First-principles data

According to MACE-MPA-0 (machine-learned potential), CrRhGa in P3m1 has an elastic stiffness constant C44 of 60.52 GPa, a ν_VRH of 0.317, a polycrystalline longitudinal sound velocity of 5.184 km/s, a transverse elastic wave velocity in the polycrystal of 2.682 km/s and a Θ_D (elastic) of 371.9 K.
At the PET-OMAD-S (machine-learned potential) level, InGa5BP7 in R3m shows an elastic stiffness constant C44 of 39.72 GPa, a ν_VRH of 0.270, an empirical-model Hv of 6.650 GPa, a polycrystalline longitudinal sound velocity of 5.771 km/s, a transverse elastic wave velocity in the polycrystal of 3.239 km/s and a Θ_D (elastic) of 398.5 K.
At the MACE-MPA-0 (machine-learned potential) level, MnRh2Pb4 in P4/mmm (remark: not the ground state) shows an elastic stiffness constant C44 of 16.45 GPa, an ω_max(Γ) of the simulation cell of 129.2 cm-1, a ν_VRH of 0.357, a polycrystalline longitudinal sound velocity of 2.942 km/s, a transverse elastic wave velocity in the polycrystal of 1.386 km/s and a Θ_D (elastic) of 164.7 K.
According to PET-OMat-S (machine-learned potential), ScB6As7 in R3 has an elastic stiffness constant C44 of 52.30 GPa, a ν_VRH of 0.279, a polycrystalline longitudinal sound velocity of 6.092 km/s, a transverse elastic wave velocity in the polycrystal of 3.373 km/s and a Θ_D (elastic) of 445.7 K.
According to SevenNet-0 (machine-learned potential), Zr5Ni2Ag in P-4m2 has an elastic stiffness constant C44 of 7.99 GPa, a ν_VRH of 0.403, a polycrystalline longitudinal sound velocity of 3.822 km/s, a transverse elastic wave velocity in the polycrystal of 1.539 km/s and a Θ_D (elastic) of 195.2 K.
At the PBEsol level, VNi2Si2 in I4/mmm shows an elastic stiffness constant C44 of 64.53 GPa and a maximum local spin moment of 0.761 Bohr magnetons.
At the r2SCAN level, Heusler TiRu2Al in Fm-3m shows an elastic stiffness constant C44 of 98.98 GPa, a ν_VRH of 0.306, a polycrystalline longitudinal sound velocity of 6.592 km/s, a transverse elastic wave velocity in the polycrystal of 3.487 km/s and a Θ_D (elastic) of 483.1 K.
At the SevenNet-0 (machine-learned potential) level, Mg2KAlTe4 in I-42m (remark: doubtful: it relaxed to a cell whose proportions differ from the given one's by over 8%) shows an elastic stiffness constant C44 of 8.19 GPa, a ν_VRH of 0.412, a polycrystalline longitudinal sound velocity of 3.042 km/s, a transverse elastic wave velocity in the polycrystal of 1.177 km/s and a Θ_D (elastic) of 120.2 K.